Computed values

We ran RPBE on rescaled r²SCAN geometries on one F atom captured by the Co monovacancy in CoSi (space group P2₁3) (remark: not checked against measurements) and found that its base-10 logarithm of the number of vacancies per host atom needed to bind half of the fluorine atoms at 100 °C is -38.1, its base-10 logarithm of the number of vacancies per host atom needed to bind half of the fluorine atoms at 400 °C is -21.5 and its base-10 logarithm of the number of vacancies per host atom needed to bind half of the fluorine atoms at 800 °C is -13.8. When one F atom captured by the Ti monovacancy in TiN (space group Fm3̄m) is calculated with DFT (r2SCAN) (remark: not checked against measurements), the base-10 logarithm of the number of vacancies per host atom needed to bind half of the fluorine atoms at 100 °C is -27.6, the base-10 logarithm of the number of vacancies per host atom needed to bind half of the fluorine atoms at 400 °C is -15.8 and the base-10 logarithm of the number of vacancies per host atom needed to bind half of the fluorine atoms at 800 °C is -10.4. We ran RPBE on rescaled r²SCAN geometries on one fluorine atom captured by a single vacancy in Ti (space group P6₃/mmc) (remark: not checked against measurements) and found that its base-10 logarithm of the number of vacancies per host atom needed to bind half of the fluorine atoms at 100 °C is -9.8, its base-10 logarithm of the number of vacancies per host atom needed to bind half of the fluorine atoms at 400 °C is -5.8 and its base-10 logarithm of the number of vacancies per host atom needed to bind half of the fluorine atoms at 800 °C is -4.0. We ran r²SCAN+rVV10 on rescaled r²SCAN geometries on one fluorine atom captured by a single vacancy in Ag (space group Fm3̄m) (remark: not checked against measurements; it has a very soft mode at the vacancy, so its vibrations are rough) and found that its base-10 logarithm of the number of vacancies per host atom needed to bind half of the fluorine atoms at 100 °C is -21.8, its base-10 logarithm of the number of vacancies per host atom needed to bind half of the fluorine atoms at 400 °C is -13.2 and its base-10 logarithm of the number of vacancies per host atom needed to bind half of the fluorine atoms at 800 °C is -9.3. We ran PBEsol on rescaled r²SCAN geometries on one F atom captured by the Al monovacancy in TiAl₃ (space group I4/mmm) (lowest-energy Al site) (remark: not checked against measurements) and found that its base-10 logarithm of the number of vacancies per host atom needed to bind half of the fluorine atoms at 100 °C is -25.2, its base-10 logarithm of the number of vacancies per host atom needed to bind half of the fluorine atoms at 400 °C is -14.3 and its base-10 logarithm of the number of vacancies per host atom needed to bind half of the fluorine atoms at 800 °C is -9.3. We ran r²SCAN+rVV10 on rescaled r²SCAN geometries on F trapped at a vacancy of N in TaN (space group P-62m) (remark: not checked against measurements) and found that its base-10 logarithm of the number of vacancies per host atom needed to bind half of the fluorine atoms at 100 °C is -3.5, its base-10 logarithm of the number of vacancies per host atom needed to bind half of the fluorine atoms at 400 °C is -2.4 and its base-10 logarithm of the number of vacancies per host atom needed to bind half of the fluorine atoms at 800 °C is -2.0. We ran DFT (r2SCAN) on F trapped at a vacancy of Co in CoAl (space group Pm-3m) (remark: not checked against measurements; run without spin, though r2SCAN would give the crystal moments) and found that its base-10 logarithm of the number of vacancies per host atom needed to bind half of the fluorine atoms at 100 °C is -39.1, its base-10 logarithm of the number of vacancies per host atom needed to bind half of the fluorine atoms at 400 °C is -22.1 and its base-10 logarithm of the number of vacancies per host atom needed to bind half of the fluorine atoms at 800 °C is -14.3. We ran PBEsol on rescaled r²SCAN geometries on F trapped at a vacancy of N in ZrN (space group Fm-3m) (remark: not checked against measurements) and found that its base-10 logarithm of the number of vacancies per host atom needed to bind half of the fluorine atoms at 100 °C is -45.3, its base-10 logarithm of the number of vacancies per host atom needed to bind half of the fluorine atoms at 400 °C is -25.5 and its base-10 logarithm of the number of vacancies per host atom needed to bind half of the fluorine atoms at 800 °C is -16.4. When F trapped at a vacancy of Os in OsAl (space group Pm-3m) is calculated with r²SCAN+rVV10 on rescaled r²SCAN geometries (remark: not checked against measurements), the base-10 logarithm of the number of vacancies per host atom needed to bind half of the fluorine atoms at 100 °C is -45.5, the base-10 logarithm of the number of vacancies per host atom needed to bind half of the fluorine atoms at 400 °C is -25.7 and the base-10 logarithm of the number of vacancies per host atom needed to bind half of the fluorine atoms at 800 °C is -16.5. When one fluorine atom captured by a single vacancy in Rh (space group Fm3̄m) is calculated with RPBE on rescaled r²SCAN geometries (remark: not checked against measurements), the base-10 logarithm of the number of vacancies per host atom needed to bind half of the fluorine atoms at 100 °C is -45.6, the base-10 logarithm of the number of vacancies per host atom needed to bind half of the fluorine atoms at 400 °C is -26.3 and the base-10 logarithm of the number of vacancies per host atom needed to bind half of the fluorine atoms at 800 °C is -17.3. When one F atom captured by the Si monovacancy in Ni₃Si (space group Pm3̄m) is calculated with DFT (r2SCAN) (remark: not checked against measurements; it has a very soft mode at the vacancy, so its vibrations are rough), the base-10 logarithm of the number of vacancies per host atom needed to bind half of the fluorine atoms at 100 °C is -41.8, the base-10 logarithm of the number of vacancies per host atom needed to bind half of the fluorine atoms at 400 °C is -24.1 and the base-10 logarithm of the number of vacancies per host atom needed to bind half of the fluorine atoms at 800 °C is -15.9. When one fluorine atom captured by a single vacancy in W (space group Pm3̄n) (lowest-energy W site) is calculated with DFT (r2SCAN) (remark: not checked against measurements), the base-10 logarithm of the number of vacancies per host atom needed to bind half of the fluorine atoms at 100 °C is -46.0, the base-10 logarithm of the number of vacancies per host atom needed to bind half of the fluorine atoms at 400 °C is -25.7 and the base-10 logarithm of the number of vacancies per host atom needed to bind half of the fluorine atoms at 800 °C is -16.3.